Simulation summary

orthorhombic Ba<sub>2</sub>Au<sub>3</sub>Ge<sub>5</sub> (space group Ibam) by DFT (r2SCAN) => occupation n_4p per Ge atom 3.0, occupied Ge 4p band center relative to the Fermi level -3.23 eV
orthorhombic SrCu<sub>2</sub>Zn<sub>10</sub> (space group Fmmm) by DFT (r2SCAN) => absolute value of eQV_zz/h at the copper nucleus 9.29 MHz, highest ν<sub>NQR</sub>(Cu) 4.66 MHz
rhombohedral Cs<sub>6</sub>PtSb<sub>2</sub> (space group R-3m) by hybrid DFT (HSE06) => theoretical band gap E<sub>g</sub> 0.21 eV
C6H2Cl4InN2S4 (space group Cmcm) by r2SCAN+rVV10 => formation energy relative to the convex hull 249 meV per atom, atomization energy per atom 4.44 eV/atom, density 2.53 g/cm3
orthorhombic MoNiPt<sub>2</sub> (space group Pmmm) by DFT (r2SCAN) => spectral extent of optical hyperbolicity 0.00 eV, avg. Im ε<sub>inter</sub> for λ from 800 to 2500 nm 49
rhombohedral BaSr<sub>4</sub>Al<sub>9</sub> (space group R-3m) by DFT (r2SCAN) => shear modulus G 34.6 GPa, E-modulus 82.6 GPa, Poisson ratio 0.19, density 3.37 g/cm3, bulk modulus 44.7 GPa, universal anisotropy 0.15
orthorhombic CaMg<sub>4</sub>Zn<sub>2</sub> (space group Cmmm) by DFT (r2SCAN) => real permittivity ε′ at 633 nm -16, imaginary relative permittivity (2nk) at 633 nm 12
tetragonal ZrTaCu (space group P4/nmm) by DFT (r2SCAN) => interband ε<sub>2</sub> at 3 eV 18, interband ε<sub>2</sub> at 5 eV 12